Computed values

a surface of HO–Si(O)–O–Si–NH<sub>2</sub> dimer units strained to ε = −1% was studied in Quantum ESPRESSO (PBE, equivalent core), where its N 1s core-level shift equals 0.11 eV and its Si(2p) core-electron binding energy shift at the left atom equals 2.34 eV.

Within VASP (PBE, half hole), the NC–Si–S–Si–F surface dimer under +1.5% strain is found to have a N 1s core-level shift of -1.17 eV and a ΔBE(Si 2p, right atom) of 1.32 eV.

the oxygen-bridged dimer H-Si(NH)-O-Si-CN strained by +0.5% was studied in r2SCAN ΔSCF with a full core hole, where its N 1s core-level shift equals -0.81 eV and its Si(2p) core-electron binding energy shift at the left atom equals 1.20 eV.

Within Quantum ESPRESSO (PBE, equivalent core), the H–Si–NH–Si(O)(O)–SH dimer under −1% strain is found to have a N 1s core-level shift of -0.13 eV.

Within VASP (PBE, half hole), the Si(NH)–O–Si dimer capped with HCC on the left and Cl on the right (−1% strain) is found to have a N 1s core-level shift of -1.37 eV and a ΔBE(Si 2p, right atom) of 1.70 eV.

the −1%-strained surface with F-Si-O-Si-NH<sub>2</sub> dimer units was studied in VASP (PBE, half hole), where its N 1s core-level shift equals -0.34 eV.

Within VASP (PBE, half hole), NC–Si–O–Si(O)–CH3 dimers at +1.5% strain is found to have a N 1s core-level shift of -0.90 eV and a ΔBE(Si 2p, right atom) of 1.37 eV.

Within VASP (PBE, initial state), H–Si–NH–Si(O)–OCH3 dimers at −1% strain is found to have a N 1s core-level shift of -0.19 eV and a ΔBE(Si 2p, right atom) of 0.76 eV.

Within r2SCAN ΔSCF with a full core hole, a surface made up of H<sub>3</sub>C–Si–O–Si(NH)–F dimer units is found to have a N 1s core-level shift of -0.89 eV and a ΔBE(Si 2p, right atom) of 2.12 eV.

Within r2SCAN ΔSCF with a full core hole, H3C–Si–NH–Si(O)–Br dimers at +0.5% strain is found to have a N 1s core-level shift of -0.68 eV and a ΔBE(Si 2p, right atom) of 1.99 eV.

Within VASP (PBE, initial state), a surface made up of F–Si(NH)–O–Si(O)–OCH<sub>3</sub> dimer units is found to have a N 1s core-level shift of -0.81 eV and a ΔBE(Si 2p, right atom) of 0.83 eV.

the HO-Si-CH<sub>2</sub>-Si-NH<sub>2</sub> dimer configuration (strain ε = +1%) was studied in Quantum ESPRESSO (PBE, equivalent core), where its N 1s core-level shift equals 0.41 eV and its ΔBE(Si 2p, right atom) equals 1.04 eV.

the H–Si(NH)–O–Si–H dimer structure strained to +0.5% was studied in VASP (PBE, initial state), where its N 1s core-level shift equals -0.30 eV and its Si(2p) core-electron binding energy shift at the left atom equals 0.34 eV.

Within Quantum ESPRESSO (PBE, equivalent core), H–Si(NH)–CH<sub>2</sub>–Si–OH dimers (ε = +0.5%) is found to have a N 1s core-level shift of -1.03 eV and a ΔBE(Si 2p, right atom) of 1.27 eV.

the O-bridged dimer H–Si(NH)–O–Si(O)–OCH<sub>3</sub> at an applied strain of +2% was studied in r2SCAN ΔSCF with a full core hole, where its N 1s core-level shift equals -1.49 eV and its ΔBE(Si 2p, right atom) equals 2.15 eV.

the oxygen-bridged dimer NC–Si–O–Si(NH)–Cl at an applied strain of +1.5% was studied in VASP (PBE, half hole), where its N 1s core-level shift equals -0.94 eV and its ΔBE(Si 2p, right atom) equals 1.63 eV.

Within Quantum ESPRESSO (PBE, equivalent core), the NH-bridged silicon dimer terminated by H<sub>2</sub>N (left) and Cl (right) is found to have a N 1s core-level shift of -0.13 eV, a Si(2p) core-electron binding energy shift at the left atom of 1.06 eV and a ΔBE(Si 2p, right atom) of 1.28 eV.

Within r2SCAN ΔSCF with a full core hole, HO–Si–O–Si–CN dimers at +1% strain is found to have a N 1s core-level shift of -0.84 eV and a Si(2p) core-electron binding energy shift at the left atom of 1.32 eV.

a surface composed of NC–Si–Si–CH<sub>3</sub> dimers was studied in VASP (PBE, initial state), where its N 1s core-level shift equals -0.41 eV and its ΔBE(Si 2p, right atom) equals -0.03 eV.

Within r2SCAN ΔSCF with a full core hole, the HO-Si-NH-Si-CN dimer configuration (strain ε = −1%) is found to have a N 1s core-level shift of -0.73 eV and a Si(2p) core-electron binding energy shift at the left atom of 1.10 eV.

the NC-Si-NH-Si(O)-F dimer configuration (ε = −1%) was studied in Quantum ESPRESSO (PBE, equivalent core), where its N 1s core-level shift equals -1.26 eV and its Si(2p) core-electron binding energy shift at the left atom equals 1.39 eV.

the HO–Si(O)–NH–Si–NH<sub>2</sub> dimer under −1% strain was studied in Quantum ESPRESSO (PBE, equivalent core), where its N 1s core-level shift equals -0.03 eV and its Si(2p) core-electron binding energy shift at the left atom equals 2.15 eV.

HO–Si(O)–CH2–Si–NH2 dimers at −1% strain was studied in VASP (PBE, half hole), where its N 1s core-level shift equals -0.59 eV, its Si(2p) core-electron binding energy shift at the left atom equals 1.61 eV and its ΔBE(Si 2p, right atom) equals 0.74 eV.

F–Si(NH)–NH–Si(O)–CN dimers was studied in VASP (PBE, initial state), where its N 1s core-level shift equals -0.39 eV and its ΔBE(Si 2p, right atom) equals 0.82 eV.

Within VASP (PBE, half hole), the H–Si–(μ-O)–Si(CH<sub>2</sub>)(NH)–OCH<sub>3</sub> surface dimer is found to have a N 1s core-level shift of -1.41 eV and a ΔBE(Si 2p, right atom) of 2.51 eV.

Within VASP (PBE, half hole), a surface of HO–Si(NH)–O–Si–CN dimer units strained to ε = −1% is found to have a N 1s core-level shift of -0.67 eV, a Si(2p) core-electron binding energy shift at the left atom of 1.55 eV and a ΔBE(Si 2p, right atom) of 1.57 eV.

Within VASP (PBE, initial state), H2N–Si–NH–Si–NH2 dimers at −2% strain is found to have a N 1s core-level shift of 0.29 eV and a ΔBE(Si 2p, right atom) of 0.42 eV.

Within Quantum ESPRESSO (PBE, equivalent core), Cl–Si(NH)–O–Si–OH dimers at +2% strain is found to have a N 1s core-level shift of -1.21 eV and a ΔBE(Si 2p, right atom) of 1.79 eV.

Within Quantum ESPRESSO (PBE, equivalent core), a surface made up of H<sub>2</sub>N–Si–Si(O)–H dimers is found to have a N 1s core-level shift of -0.11 eV, a Si(2p) core-electron binding energy shift at the left atom of 0.46 eV and a ΔBE(Si 2p, right atom) of 0.62 eV.